Compound  Symmetry  System  Method  Remark  Result
DyY2Si6  R-3m  -  PBEsol  -  average volume per atom 18.4 Å³ per atom
CaAuZn3  I4mm  -  HSE06  without LO-TO splitting  highest phonon wavenumber at q = 0 (without LO–TO splitting) 184 cm-1
Mg4Te3S  P-43m  -  vdW-DF2  -  bulk modulus B 37 GPa
La2Rh3Pt  R-3m  -  r2SCAN  -  resistivity ρ at 300 K 42.0 μΩ-cm
alpha-ThSi2-type LaGe2  I41/amd  +1.5% uniaxial strain along [001]  HSE06  without LO-TO splitting  highest phonon wavenumber at q = 0 (without LO–TO splitting) 217 cm-1
In3GaAl2Sb6  Pmm2  -  r2SCAN  -  lattice parameter a 4.495 Å; b 13.48 Å; c-axis lattice parameter 6.362 Å; volumetric mass density 5.162 g cm⁻³; average nearest-neighbour interatomic distance 2.721 Å
HfZrZn2  P4/mmm  -  PET-OMAD-S (machine-learned potential)  -  G_H 38.17 GPa; polycrystalline Young's modulus (Hill) 103.1 GPa; ν_H 0.350; polycrystalline longitudinal sound velocity 4.189 km s⁻¹; polycrystalline shear wave velocity 2.010 km s⁻¹; Debye temperature (elastic) 258.7 K
Pb5Se4Te  R-3m  8 GPa  PBEsol  -  softest optical mode frequency at q = 0 (negative if unstable) 42.92 cm-1
Eu2Pd4AsP3  Amm2  -  HSE06  -  formation energy per atom -0.98 eV atom⁻¹
Ta2NbAu6Ga3  Cmmm  -  MACE-MPA-0 (machine-learned potential)  doubtful: the cell and its end members may not have kept one structure  ΔE_mix vs. P4/mmm NbAu2Ga and P4/mmm TaAu2Ga 1.511 meV per atom
eta-AuSn4  Ccce  -  PBEsol  -  density of states within about 0.4 eV of the Fermi energy 0.431 states/eV per atom
Cd3Zn2SeTe4  I-4m2  -  PET-OMat-S+D3(BJ) (machine-learned potential)  -  C44 21.20 GPa; ν_H 0.343; polycrystalline longitudinal sound velocity 3.389 km s⁻¹; polycrystalline shear wave velocity 1.656 km s⁻¹; Debye temperature (elastic) 176.9 K